DFT results

monoclinic ordered PbGe0.25Sn0.75 (P2) was studied in hybrid DFT (HSE06), where its density of states N(E) averaged over approximately E_F ± 0.2 eV equals 0.122 states/eV per atom, its VRH shear modulus G equals 18.29 GPa, its Hill-averaged Young's modulus equals 47.04 GPa, its Voigt-Reuss-Hill Poisson ratio ν_VRH equals 0.286, its polycrystalline longitudinal sound velocity equals 2.928 km s⁻¹ and its S-wave velocity of the polycrystalline material equals 1.602 km s⁻¹.

Within WC, tetragonal ScZrTi2Sb2 (I4mm) is found to have a density of states N(E) averaged over approximately E_F ± 0.2 eV of 0.861 states/eV per atom.